Calculated properties

Within r2SCAN+rVV10, a surface O atom (bonded to 3 Zr, and to Si of the adsorbate; 0.4 Å below the adsorbate-free surface's top heavy atom) beside intact adsorbed SiHCl3 on bare m-ZrO2(-111) surface (surface concentration Γ = 0.75 nm⁻²) (remark: at best metastable, as a reacted form is lower) is found to have a d_min(O–Zr) of 2.28 Å, an O-Zr bond length (max) of 2.44 Å and an interatomic distance of the O-Si bond (substrate to adsorbate) of 1.70 Å.